HSE06 on r2SCAN geometries gives a Zn atom (bonded to 4 O; 3.74 Å from the defect) at an O vacancy holding one H (charge +1; as H on metal; the missing O was bonded to 2 Ga and 1 Zn; nearest metals Ga at 1.8 Å, Ga at 2.7 Å, Zn at 3.0 Å, Zn at 3.5 Å and Ga at 3.6 Å) in amorphous ternary oxide containing gallium and zinc in a mole ratio of 1 to 1 (remark: such values missed their lab check; a learned potential made the glass; the sign means little, as η is near 1) a C_Q(⁶⁷Zn) of -19.4 MHz.

LAK on r2SCAN geometries gives a Zn atom (bonded to 4 O at 1.95 to 2.07 Å) (the higher in coupling of 2 such) in amorphous ternary oxide containing indium and zinc in a mole ratio of 1 to 1 (quenched sample no. 5, free of defects) (remark: such values missed their lab check; a learned potential made the glass) a C_Q(⁶⁷Zn) of -16.3 MHz.

LAK on r2SCAN geometries predicts that a Zn atom (bonded to 5 O; 2.56 Å from the defect) at interstitial H (charge -1; as a hydroxyl; nearest metals Zn at 2.3 Å, Zn at 2.6 Å, In at 2.7 Å, In at 2.7 Å and In at 3.0 Å) in amorphous ternary oxide containing indium and zinc in a mole ratio of 5 to 1 (remark: such values missed their lab check; a learned potential made the glass; it may ionize in a larger cell; metals trap two of the electrons, and in HSE06 such forms are almost never as stable as charge +1; includes a lasting rearrangement of the glass) has a C_Q(⁶⁷Zn) of 25.1 MHz.

LAK on r2SCAN geometries predicts that a Zn atom (bonded to 4 O at 1.91 to 2.05 Å) in amorphous In-Zn oxide (In:Zn = 1:5) (defect-free, quenched sample 5) (remark: such values missed their lab check; a learned potential made the glass) has a C_Q(⁶⁷Zn) of 29.0 MHz.

r2SCAN gives a Zn atom (bonded to 4 O; 3.48 Å from the defect) at an O vacancy (charge 0; the missing O was bonded to 3 In and 1 Zn; nearest metals Zn at 1.9 Å, In at 1.9 Å, In at 2.1 Å, In at 2.3 Å and Ga at 3.3 Å) in amorphous oxide with a metal composition of In:Ga:Zn = 2:1:3 (remark: such values missed their lab check; a learned potential made the glass) a C_Q(⁶⁷Zn) of 33.7 MHz and a quadrupolar asymmetry parameter η<sub>Q</sub> of 0.75.

HSE06 on r2SCAN geometries gives a Zn atom (bonded to 4 O; 2.45 Å from the defect) at interstitial H (charge -1; as a hydroxyl; nearest metals Zn at 2.5 Å, Zn at 2.6 Å, Zn at 2.6 Å, In at 2.7 Å and In at 2.7 Å) in amorphous ternary oxide containing indium and zinc in a mole ratio of 1 to 2 (remark: such values missed their lab check; a learned potential made the glass; it may ionize in a larger cell; metals trap two of the electrons, and in HSE06 such forms are almost never as stable as charge +1; includes a lasting rearrangement of the glass) a C_Q(⁶⁷Zn) of 20.1 MHz.

r2SCAN predicts that a Zn atom (bonded to 3 O; to 4 O without the defect; 1.72 Å from the defect) (the higher in coupling of 2 such) at an O vacancy (charge 0; the missing O was bonded to 1 Ga and 3 Zn; nearest metals Ga at 1.4 Å, Zn at 1.7 Å, Zn at 1.7 Å, Zn at 2.3 Å and Zn at 3.3 Å) in amorphous oxide with a metal composition of In:Ga:Zn = 1:1:2 (remark: such values missed their lab check; a learned potential made the glass) has a C_Q(⁶⁷Zn) of 25.5 MHz and a quadrupolar asymmetry parameter η<sub>Q</sub> of 0.32.

HSE06 on r2SCAN geometries predicts that a Zn atom (bonded to 4 O; 3.95 Å from the defect) at an O vacancy holding two H (charge +2; as one H on metal and a hydroxyl; the missing O was bonded to 1 Ga and 3 Zn; nearest metals Ga at 1.7 Å, Zn at 2.3 Å, Zn at 2.8 Å, Zn at 3.0 Å and Zn at 3.4 Å) in amorphous Ga-Zn oxide (Ga:Zn = 1:2) (remark: such values missed their lab check; a learned potential made the glass; the sign means little, as η is near 1) has a C_Q(⁶⁷Zn) of -41.5 MHz.

LAK on r2SCAN geometries predicts that a Zn atom (bonded to 4 O; 2.71 Å from the defect) at interstitial H (charge -1; as H on metal; nearest metals Zn at 1.6 Å, Ga at 2.6 Å, Zn at 2.7 Å, Zn at 3.0 Å and Ga at 3.0 Å) in amorphous ternary oxide containing gallium and zinc in a mole ratio of 1 to 5 (remark: such values missed their lab check; a learned potential made the glass; usually not the lowest form at this charge; includes a lasting rearrangement of the glass) has a C_Q(⁶⁷Zn) of 19.9 MHz.

HSE06 on r2SCAN geometries gives a Zn atom (with a share of the trapped electrons; neighbours O at 1.92, 2.01 and 2.16 Å; nearest metal Zn at 2.43 Å; 1.52 Å from the defect) at an O vacancy (charge 0; the missing O was bonded to 1 Ga and 3 Zn; nearest metals Zn at 1.5 Å, Ga at 2.2 Å, Zn at 2.4 Å, Zn at 2.6 Å and Ga at 3.1 Å) in amorphous oxide with a metal composition of In:Ga:Zn = 1:3:6 (remark: such values missed their lab check; a learned potential made the glass; it may ionize in a larger cell) a C_Q(⁶⁷Zn) of 31.5 MHz and a quadrupolar asymmetry parameter η<sub>Q</sub> of 0.51.

r2SCAN with semicore states predicts that a Zn atom (bonded to 4 O at 1.97 to 2.02 Å) in amorphous ternary oxide containing gallium and zinc in a mole ratio of 2 to 1 (quenched sample no. 6, free of defects) (remark: such values missed their lab check; a learned potential made the glass; the sign means little, as η is near 1) has a C_Q(⁶⁷Zn) of -6.3 MHz.

HSE06 on r2SCAN geometries gives a Zn atom (bonded to 4 O; 3.71 Å from the defect) at an O vacancy (charge 0; the missing O was bonded to 1 In, 1 Ga and 1 Zn; nearest metals In at 2.3 Å, Zn at 2.3 Å, Ga at 2.6 Å, Ga at 2.6 Å and Zn at 3.2 Å) in amorphous oxide with a metal composition of In:Ga:Zn = 1:4:1 (remark: such values missed their lab check; a learned potential made the glass; it may ionize in a larger cell; includes a lasting rearrangement of the glass; the sign means little, as η is near 1) a C_Q(⁶⁷Zn) of 23.4 MHz.

r2SCAN with semicore states gives a Zn atom (bonded to 4 O at 1.94 to 2.08 Å) (the lower in coupling of 2 such) in amorphous oxide with a metal composition of In:Ga:Zn = 1:2:1 (quenched sample no. 7, free of defects) (remark: such values missed their lab check; a learned potential made the glass) a C_Q(⁶⁷Zn) of 15.0 MHz.

HSE06 on r2SCAN geometries predicts that a Zn atom (bonded to 5 O; 3.92 Å from the defect) at an O vacancy holding one H (charge +1; as H on metal; the missing O was bonded to 1 In, 2 Ga and 1 Zn; nearest metals Ga at 1.9 Å, In at 2.4 Å, Zn at 2.5 Å, Ga at 2.6 Å and Ga at 3.5 Å) in amorphous In-Ga-Zn oxide (In:Ga:Zn = 3:2:1) (remark: such values missed their lab check; a learned potential made the glass; the sign means little, as η is near 1) has a C_Q(⁶⁷Zn) of -11.0 MHz.

r2SCAN with semicore states gives a Zn atom (bonded to 4 O at 1.95 to 2.00 Å) (the higher in coupling of 2 such) in amorphous In-Zn oxide (In:Zn = 1:3) (defect-free, quenched sample 7) (remark: such values missed their lab check; a learned potential made the glass) a C_Q(⁶⁷Zn) of 17.4 MHz.

r2SCAN with semicore states gives a Zn atom (bonded to 4 O at 1.89 to 2.05 Å) in amorphous oxide with a metal composition of In:Ga:Zn = 2:1:2 (quenched sample no. 6, free of defects) (remark: such values missed their lab check; a learned potential made the glass) a C_Q(⁶⁷Zn) of -26.9 MHz.